According to r²SCAN+rVV10, the reaction Si2Cl6(g) → Si2Cl5* + Cl* (dissociative adsorption) at two bonded surface atoms (bare Ge and bare Ge) on hydrogen-passivated germanium (110) surface outside the reaction site (surface supercell of 1.36 nm²) (remark: not checked against measurements) has an adsorption energy of the reactant before it reacts (negative values mean binding) of -0.45 eV and a reaction energy ΔE, separated reactants → product of -1.45 eV.

According to HSE06-D3(BJ)//r²SCAN+rVV10, the reaction SiCl4(g) → SiCl3* + Cl* (dissociative adsorption; SiCl3 goes to the Si rest atom and Cl to the Si adatom) at an adatom and the nearest rest atom (bare Si and bare Si) on Si(111)-2×2, clean, adatom-terminated (simulation cell of area 1.54 nm²) (remark: not checked against measurements) has a ΔE_ads of the pre-reaction complex (negative when bound) of -0.68 eV and a product energy relative to the isolated reactants of -2.73 eV.

According to rev-vdW-DF2//r²SCAN+rVV10, the etch step (*N)GeF3 + HF(g) → *NH + GeF4(g) (HF breaking the last Ge-N back bond; once the site has reacted with 2 HF; Ge in place of the reacting Si atom; the site also has a dative bond to *NH; the site also has a dative bond to *NH2) on β-Si3N4(0001) with 6.0 NH2 and 6.0 NH per nm² (1.50 nm² cell) (remark: not checked against measurements; the reference surface relaxed to a lower form) has a ΔE_ads prior to reaction (< 0 when bound) of -0.67 eV.

According to ωB97M-V//r²SCAN+rVV10, the etch step (*O)Si(OH)3 + H2O(g) → *OH + Si(OH)4(g) (H2O breaking the last Si-O back bond, with a neighbouring group of the surface as the proton's relay; once the site has reacted with 1 H2O) on amorphous SiO2 surface with an OH density of 4.1 nm⁻² (one Si at the site coordinated before the step to O at 1.61, 1.62, 1.63 and 1.64 Å, 1.45 nm² simulation cell) (remark: not checked against measurements; one patch of a glass that a learned potential made; one site of one small amorphous model; the surface is metastable, as it has a lower form) has a ΔE_ads before reaction (negative if bound) of -0.70 eV.